Calculated properties

PBEsol gives SnPb2GeSe4 [P4/mmm] an incompressibility of 56 GPa.

LDA predicts that the (11-20) surface of ordered Sn0.25Si0.75C [P3m1] (8.1 Å film) has a CBM depth below vacuum of 4.90 eV.

PBE+D3(BJ) gives Sc substituting for Hf (next to 6 S) in Hf2S3Se [P3m1] (under -1.5% of biaxial strain in the (0001) plane, 1 in 8) a lattice constant a of 3.578 Å, a c of 11.58 Å, a doped-site bond distance d_avg, averaged over the 6 nearest neighbours of 2.547 Å and a relative change in mean atomic volume of -1.330 %.

r²SCAN+SOC predicts that the (0 1 0) surface of MoTi [Cmmm] (7.0 Å film) has a surface energy γ of 2.36 J/m².

MACE-MPA-0 (machine-learned potential) predicts that NiRu [R-3m] has a mean atomic volume of 12.6 Å³/atom.

r²SCAN+D3(BJ) predicts that the neutral V(Se) defect (site 2 of 4) in MoS2Se2W [P1] (24-atom cell) has a mean outward displacement of first-shell atoms from the defect site of -0.054 Å and a max. displacement of host atoms of 0.070 Å.

MACE-MPA-0+D3(BJ) (machine-learned potential) predicts that ordered InTe0.5Se0.5 [R3m] has a shear modulus (VRH average) of 10.92 GPa, an aggregate Young's modulus Y (VRH) of 27.93 GPa, an elastic constant C11 of 49.68 GPa, an elastic constant C12 of 17.65 GPa, an elastic constant C13 of 9.43 GPa and an elastic constant C33 of 27.58 GPa.

HSE06 predicts that InN4Y3 [I4/mmm] has a calculated maximum gap around the Fermi energy of 1.841 eV and a calculated energy gap between occupied and unoccupied states of 1.841 eV.

PBEsol gives the Cu(Pb) defect (site 2 of 2) in O9Pb3Ti2Zr [Pmm2] (1 in 6) a lattice constant a of 3.957 Å, a unit-cell edge length b of 11.82 Å, a c of 4.237 Å and a relative change in mean atomic volume of -0.567 %.

LDA gives a two-dimensional crystal of arsenic nitride [Cmc21] (1 layer) a calculated lowest direct bandgap of 1.845 eV.

PBE gives ZrTiN2 [Pmmn] a lattice constant a of 3.084 Å, a unit-cell edge length b of 5.324 Å, a c of 5.307 Å, a density of 6.369 g/cc, an average nearest-neighbour interatomic distance of 2.185 Å and a closest atom–atom distance of 2.162 Å.

PET-OMat-S (machine-learned potential) gives the (0 0 1) surface of β-NOTa (7.7 Å film) a surface energy γ of 1.68 J/m².

Measurements on undoped SrSnO3 (orthorhombic, Pnma) find an optical gap of 3.88 eV (powder, UV-Vis reflectance). PBE+D3(BJ) predicts that the neutral Li(i) defect in cubic strontium stannate (40-atom cell) has a calculated maximum gap around the Fermi energy of 0.802 eV and a calculated energy gap between occupied and unoccupied states of 0.000 eV.

PBEsol gives a (100) slab of vanadium dioxide (about 11 Å thick, with S for the outermost O) a net spin moment of 0.32 μ_B/atom.

LDA gives the (1 1 0) surface of Au4Mn [I4/m] (4.5 Å film) (remark: doubtful: it includes the strain energy of another functional's geometry) a surface energy γ of 1.91 J/m².

PBE+D3(BJ) gives AlB3N4 [Cm] an alloy formation enthalpy from the P63mc parent compounds BN and AlN of 281.5 meV atom⁻¹.